Simulation summary

Crystal & Space group & Method & Density of states within about 0.2 eV of the Fermi level [states/eV per atom] & Mean Fermi velocity [10⁵ m/s] \\
\hline
cubic AuCuGaAl & F-43m & SCAN & 0.362 & 8.699 \\